First-principles data

OFR2 predicts that the neutral point defect Vac$_{Pd}$ in Pd$_2$Se$_3$ in R-3c, No. 167 (simulation box of 30 atoms) has a density of states within about 0.4 eV of the Fermi level of 0.521 states/eV per atom.

PBEsol gives Ge$_8$SiC in Imm2, No. 44 a density of states within about 0.4 eV of the Fermi level of 0.112 states/eV per atom.